DFT results

Task: estimate the SG4 result for ZrPdGa [P-6m2] (on the lattice of NbPdGa) (remark: doubtful).
Answer: average DOS within approximately ±0.2 eV of the Fermi level 0.467 states/eV per atom

Q: What does WC give for orthorhombic Ag4Al [Immm]?
A: The average DOS within approximately ±0.2 eV of the Fermi level is 0.250 states/eV per atom.

Task: estimate the DFT-r2SCAN result for ZrCoNiZn [F-43m] (+0.5% uniaxial strain along [111]).
Answer: average DOS within approximately ±0.2 eV of the Fermi level 0.816 states/eV per atom, Fermi-surface average of v_F 3.101 10⁵ m/s, E_strain 0.217 meV per atom and uniaxial stress σ (positive in tension) 0.997 GPa

Q: What does DFT (LDA) give for In4N2PAs [Pm] (+2.25% shear strain between [010] and [001])?
A: The average DOS within approximately ±0.2 eV of the Fermi level is 0.156 states/eV per atom, the E_strain is 1.042 meV per atom and the shear component of the stress tensor is 0.690 GPa.

Q: What does r²SCAN+D3(BJ) give for tetragonal GaHg3Sr [I4mm]?
A: The average DOS within approximately ±0.2 eV of the Fermi level is 0.401 states/eV per atom.

Q: What does DFT-r2SCAN give for hexagonal Mo4Ni3 [P6/mmm]?
A: The average DOS within approximately ±0.2 eV of the Fermi level is 1.093 states/eV per atom.

Q: What does HSE12s give for Ti2AuC [R3m]?
A: The average DOS within approximately ±0.2 eV of the Fermi level is 0.809 states/eV per atom and the Fermi-surface average of v_F is 2.138 10⁵ m/s.

Q: What does DFT-PBEsol give for SrZn2InSi [I4mm]?
A: The average DOS within approximately ±0.2 eV of the Fermi level is 0.223 states/eV per atom, the G_Hill is 38.67 GPa, the E_Hill is 95.72 GPa, the C11 is 102.3 GPa, the C12 is 36.79 GPa and the C13 is 37.01 GPa.

Q: What does DFT-r2SCAN give for cubic CuPd2Zn [Fm-3m] (-0.8% biaxial strain in the (110) plane)?
A: The average DOS within approximately ±0.2 eV of the Fermi level is 0.160 states/eV per atom, the Fermi-surface average of v_F is 10.21 10⁵ m/s, the E_strain is 1.601 meV per atom and the mean in-plane stress (negative in compression) is -2.446 GPa.

Task: estimate the rMS-RPBEl result for tetragonal As2CoLaNi [I-4m2] (-1% uniaxial strain along [001]) (remark: doubtful: it relaxed to a cell whose proportions differ from the given one's by over 8%).
Answer: average DOS within approximately ±0.2 eV of the Fermi level 0.514 states/eV per atom, spin polarization ratio near the Fermi energy -12.55 %, maximum site-projected spin moment 1.286 μB, E_strain 0.385 meV per atom and uniaxial stress σ (positive in tension) -0.457 GPa

Task: estimate the WC result for hexagonal CaLaSi4 [P6/mmm].
Answer: average DOS within approximately ±0.2 eV of the Fermi level 0.502 states/eV per atom

Q: What does TM give for cubic PSc4Se3 [Pm-3m] (-1% biaxial strain in the (111) plane) (remark: doubtful)?
A: The average DOS within approximately ±0.2 eV of the Fermi level is 0.461 states/eV per atom.

Q: What does DFT-HSE06 give for cubic Ag3Ge [Pm-3m]?
A: The average DOS within approximately ±0.2 eV of the Fermi level is 0.261 states/eV per atom and the Fermi-surface average of v_F is 12.66 10⁵ m/s.

Task: estimate the BEEF-vdW result for B19 PtTi (+1.12% shear strain between [100] and [010]).
Answer: average DOS within approximately ±0.2 eV of the Fermi level 1.095 states/eV per atom, Fermi-surface average of v_F 3.190 10⁵ m/s, E_strain 0.404 meV per atom and shear component of the stress tensor 0.715 GPa

Q: What does DFT-r2SCAN give for cubic AlCo2Si [Fm-3m] (+1.6% biaxial strain in the (110) plane)?
A: The average DOS within approximately ±0.2 eV of the Fermi level is 0.257 states/eV per atom, the Fermi-surface average of v_F is 7.064 10⁵ m/s, the spin polarization ratio near the Fermi energy is 52.57 %, the maximum site-projected spin moment is 0.753 μB, the E_strain is 6.965 meV per atom and the mean in-plane stress (negative in compression) is 6.251 GPa.

Task: estimate the MS2 result for tetragonal Cu3W2Zn [P4/mmm] (on the lattice of W2Ir3Zn).
Answer: average DOS within approximately ±0.2 eV of the Fermi level 0.414 states/eV per atom

Q: What does vdW-DF2 give for cubic AlHfIr [F-43m]?
A: The average DOS within approximately ±0.2 eV of the Fermi level is 1.882 states/eV per atom and the Fermi-surface average of v_F is 1.788 10⁵ m/s.

Task: estimate the DFT-HSE06 result for hexagonal CoNiTa [P63/mmc] (remark: doubtful: a missing or small moment may come from starting with too little spin, or none).
Answer: average DOS within approximately ±0.2 eV of the Fermi level 0.382 states/eV per atom

Task: estimate the DFT-HSE06 result for CaLaIn4 [Imm2] (-2% uniaxial strain along [100]).
Answer: average DOS within approximately ±0.2 eV of the Fermi level 0.429 states/eV per atom, E_strain 2.348 meV per atom and uniaxial stress σ (positive in tension) -1.423 GPa

Q: What does DFT-r2SCAN give for tetragonal AgBa2Sr2 [P4/mmm] (on the lattice of Ba2Sr2Cu)?
A: The average DOS within approximately ±0.2 eV of the Fermi level is 0.940 states/eV per atom, the unscreened plasma energy averaged over polarisation directions is 2.441 eV, the in-plane Drude plasma frequency is 2.438 eV, the ħω_p,c is 2.447 eV, the ρ_0λ averaged over transport directions is 30.98 10⁻¹⁶ Ω m² and the basal-plane ρλ is 32.22 10⁻¹⁶ Ω m².

Task: estimate the MS2 result for VRu2 [Immm].
Answer: average DOS within approximately ±0.2 eV of the Fermi level 1.280 states/eV per atom and Fermi-surface average of v_F 3.412 10⁵ m/s

Q: What does DFT (LDA) give for ω-Zr?
A: The average DOS within approximately ±0.2 eV of the Fermi level is 1.015 states/eV per atom and the Fermi-surface average of v_F is 3.391 10⁵ m/s.

Q: What does DFT-PBEsol give for Ti2PdSi2 [Immm]?
A: The average DOS within approximately ±0.2 eV of the Fermi level is 0.732 states/eV per atom, the G_Hill is 93.12 GPa, the E_Hill is 235.6 GPa, the Poisson's ratio from the Hill-averaged bulk and shear moduli is 0.265, the longitudinal sound velocity v_l (polycrystalline) is 7.060 km/s and the aggregate shear-wave velocity V_S is 3.993 km/s.

Task: estimate the TM result for L11 CuPt (at 9 GPa).
Answer: average DOS within approximately ±0.2 eV of the Fermi level 0.404 states/eV per atom and Fermi-surface average of v_F 7.720 10⁵ m/s